First-principles data

## monoclinic ZrO2 (No. 14), O_i, total magnetic moment 0 μB for q = 0 and 1 μB for q = -1
DD-r2SCAN results
remark: one charge is never the lowest (negative U)
charge-state transition level (0/−) referenced to the VBM: 3.19 eV
charge-state transition level (0/−) under the CBM: 2.82 eV

## an extra Sn atom in amorphous TiO2, mean over cells' lowest sites
DD-PBE0 on r2SCAN geometries results
remark: not checked against measurements; a learned potential made the glass; a charge between them is left out, as it didn't stay on the guest
charge-state transition level (4+/2+) referenced to the VBM: 2.98 eV

## Co atom inserted into amorphous Y2O3, mean over the most stable site of each cell
PBEsol on r2SCAN geometries results
remark: not checked against measurements; a learned potential made the glass; an electronic state is unsure
charge-state transition level (+/0) referenced to the VBM: 2.51 eV

## hawleyite (CdS), Bi_S
r2SCAN with HSE06 band edges results
remark: spin-orbit coupling matters here, and is left out; a charge may not be stable; an unsure finite-size correction; this method missed its lab check
charge-state transition level (5+/3+) referenced to the VBM: 0.01 eV
charge-state transition level (5+/3+) under the CBM: 2.10 eV
charge-state transition level (3+/2+) referenced to the VBM: 0.29 eV
charge-state transition level (3+/2+) under the CBM: 1.82 eV